[DFT-PBEsol] trigonal Hf4In2CO (P-3m1, #164): bulk modulus = 142 GPa